Simulation summary

rhombohedral CdAlSbTe (R3m, No. 160)
functional: r2SCAN+rVV10
volume per atom: 32.5 Å^3/atom

hexagonal Sc5As4Te (P6_3/mmc, No. 194)
functional: r2SCAN+rVV10
volume per atom: 21.2 Å^3/atom

tetragonal CaIr2Ga2 (P4/nmm, No. 129)
functional: r2SCAN meta-GGA
volume per atom: 18.1 Å^3/atom

monoclinic Bi2MgMnO6 (P2_1/c, No. 14)
functional: r2SCAN+U
volume per atom: 11.7 Å^3/atom

Cr3Pt12Al (P4/mmm)
functional: r2SCAN meta-GGA
volume per atom: 14.8 Å^3/atom

orthorhombic ErMoC2 (Pnma, No. 62)
functional: r2SCAN meta-GGA
volume per atom: 12.7 Å^3/atom

trigonal ordered Ge0.25Si0.75O2 (P3_221, No. 154)
functional: r2SCAN meta-GGA
volume per atom: 12.8 Å^3/atom

monoclinic Mn6Fe7 (C2/m, No. 12)
functional: r2SCAN meta-GGA
volume per atom: 12.5 Å^3/atom

orthorhombic Mg5Rh6Sb (Immm, No. 71)
functional: r2SCAN+rVV10
volume per atom: 14.8 Å^3/atom

rhombohedral CaHf3N4 (R-3m, No. 166)
functional: r2SCAN meta-GGA
volume per atom: 12.2 Å^3/atom

monoclinic ordered YTe0.2Se0.8 (C2/m, No. 12)
functional: r2SCAN+rVV10
volume per atom: 24.6 Å^3/atom

hexagonal TiCrAs (P-62m, No. 189)
functional: r2SCAN meta-GGA
volume per atom: 14.9 Å^3/atom